DFT results

hybrid DFT (HSE06) predicts that P2Se5 [No. 43] has a calculated band gap of 2.76 eV.